Simulation summary

Compound & Space group & Functional & Remark & Result \\
\hline
Hf$_{2}$CuAs$_{3}$ & P-4m2, No. 115 & r²SCAN & - & states at Fermi level with spin-orbit coupling 0.32 per eV per atom \\
NbMo3 & P4/mmm & r²SCAN & - & resistivity times mean free path along worst axis 8.24 ×10⁻¹⁶ Ω m² \\
KLi$_{2}$AgBr$_{4}$ & I-42m, No. 121 & r2SCAN+rVV10 & - & energy above hull 90 meV/atom; cohesive energy 3.04 eV/atom; density 3.28 g/cm³ \\
CeAmSe$_{3}$ & Cmcm, No. 63 & HSE06 & - & computed band gap 0.66 eV \\
Mg$_{2}$Rh$_{3}$Sn$_{2}$ & R-3m, No. 166 & r²SCAN & - & width of hyperbolic range 0.00 eV; mean interband ε2 from 800 to 2500 nm 20 \\
CaNi9Si3 & C2/m & r²SCAN & - & formation energy -0.37 eV per atom \\
ScZrCu$_{4}$Ga$_{2}$ & P-6m2, No. 187 & r²SCAN & - & electrons per atom (filled shells, Ga 4s) 1.3; band centre from the Fermi level (filled shells, Ga 4s) -7.00 eV; electrons per atom (filled shells, Ga 4p) 2.8; band centre from the Fermi level (filled shells, Ga 4p) -2.97 eV \\
Cu$_{5}$AuZn$_{7}$ & Imm2, No. 44 & r²SCAN & - & interband ε2 (0.5 eV) 124; interband ε2 (0.75 eV) 53; interband ε2 (1 eV) 32; interband ε2 (1.25 eV) 34; interband ε2 (1.5 eV) 38; interband ε2 (2 eV) 26 \\
Zr$_{4}$NiSn & P4/mcc, No. 124 & r²SCAN & - & electrons per atom (filled shells, Zr 4d) 3.1; band centre from the Fermi level (filled shells, Zr 4d) -1.37 eV; electrons per atom (filled shells, Ni 3d) 8.8; band centre from the Fermi level (filled shells, Ni 3d) -2.40 eV; electrons per atom (filled shells, Sn 5s) 1.3; band centre from the Fermi level (filled shells, Sn 5s) -7.94 eV \\
CaZnPb & P6$_{3}$/mmc, No. 194 & r²SCAN & - & nearest neighbours (Zn–Pb) 2.67 Å; nearest neighbours (Ca–Zn) 3.41 Å \\
AgHgF$_{3}$ & R3c, No. 161 & r²SCAN & - & nearest neighbours (Hg–F) 2.26 Å; nearest neighbours (Ag–F) 2.34 Å \\
Hf$_{5}$RuZn$_{4}$ & P4/mmm, No. 123 & r²SCAN & - & mean Bader basin volume (Hf) 15.7 Å³; mean Bader basin volume (Ru) 22.1 Å³; mean Bader basin volume (Zn) 18.5 Å³ \\
haydeeite (Cu$_{3}$Mg(OH)$_{6}$Cl$_{2}$) & - & r2SCAN+rVV10 & - & electron effective mass 4.90 electron masses \\
HfCrAl$_{4}$ & Pmma, No. 51 & r²SCAN & - & electrons per atom (filled shells, Hf 5d) 3.1; band centre from the Fermi level (filled shells, Hf 5d) -2.26 eV; electrons per atom (filled shells, Cr 3d) 5.5; band centre from the Fermi level (filled shells, Cr 3d) -1.79 eV; electrons per atom (filled shells, Al 3p) 2.2; band centre from the Fermi level (filled shells, Al 3p) -3.72 eV \\
Cs$_{3}$As$_{2}$Br$_{9}$ & P-3m1, No. 164 & r2SCAN+rVV10 shifted to the HSE06 gap & - & computed onset above band gap 0.05 eV; onset of direct absorption at 10 per μm 2.91 eV; direct absorption at 589 nm 0.00 per μm; efficiency of an ideal solar cell 0.5 μm thick by direct absorption 10.2 % \\
Cs5TcO4Cl2 & Amm2 & r2SCAN+rVV10 & - & energy above hull 80 meV/atom; cohesive energy 3.94 eV/atom; density 4.31 g/cm³ \\
Ga(HF$_{2}$)F$_{2}$ & C2/c, No. 15 & HSE06 & - & computed least direct gap 8.17 eV; computed band gap with spin-orbit coupling 8.17 eV \\
Rb$_{2}$KAl$_{3}$F$_{12}$ & R-3m, No. 166 & r²SCAN & - & electrons per atom (filled shells, F 2p) 5.7; band centre from the valence band top (filled shells, F 2p) -1.69 eV \\
ScHfFeRh & P4mm, No. 99 & r²SCAN & - & volume 16.1 Å³ per atom \\
BaNp$_{6}$F$_{25}$ & R-3m, No. 166 & r2SCAN+U & - & magnetisation 0.47 T; spin polarisation at Fermi level 100 % \\
CrICl$_{2}$ & C2/m, No. 12 & r2SCAN+U+rVV10 & - & electron effective mass 9.60 electron masses \\
YCrB$_{4}$ & Pbam, No. 55 & r²SCAN & - & nearest neighbours (B–B) 1.72 Å; nearest neighbours (Cr–B) 2.28 Å; nearest neighbours (Y–B) 2.62 Å \\
LaZnIn$_{3}$ & I4mm, No. 107 & r²SCAN & - & quadrupole coupling size (Zn) 0.938 MHz; highest NQR line (Zn) 0.282 MHz \\
Pt$_{6}$In$_{2}$B & Fm-3m, No. 225 & r²SCAN & - & absorption of a small sphere in water (400 to 700 nm) 16 μm²/μm³; absorption of a small sphere in water (700 to 1350 nm) 2.5 μm²/μm³ \\
MgAgAuGa & F-43m, No. 216 & r²SCAN & - & permittivity at 633 nm (ε1) -2.7; permittivity at 633 nm (ε2) 30 \\
Ba1 I6 Mn1 Rb2 & R$\bar{3}$ & r2SCAN+U+rVV10 & - & nearest neighbours (Mn–I) 2.92 Å; nearest neighbours (Ba–I) 3.39 Å; nearest neighbours (Rb–I) 3.63 Å \\
Y$_{2}$(CN$_{2}$)NI & Cmmm, No. 65 & r²SCAN & - & computed band gap 2.06 eV \\
ErMo(CN)8·4H2O & P4/nmm & HSE06 & 4f levels left out & computed band gap 2.35 eV \\
ScAuSn & P63mc & r²SCAN & - & unscreened plasma energy of free electrons 1.51 eV; least unscreened plasma energy over polarisations 1.06 eV; lowest plasmon 13.05 eV; sunlight absorbed by an opaque piece 49 %; daylight through a 10 nm film 16 %; width of hyperbolic range 0.00 eV \\
CsLiPaTe4 & P21/m & HSE06 & - & computed band gap with spin-orbit coupling 0.00 eV \\
ZrNi$_{4}$Ru & F-43m, No. 216 & r²SCAN & - & states at the Fermi level per eV per atom of its element (Zr 4d) 0.67; states at the Fermi level per eV per atom of its element (Ni 3d) 1.04; states at the Fermi level per eV per atom of its element (Ru 4d) 2.34 \\
HoInTe$_{2}$ & R-3m, No. 166 & r2SCAN+rVV10 & - & colour CIELAB (L*) 69; colour CIELAB (a*) 1; colour CIELAB (b*) -9; colour CIELAB (C*) 9 \\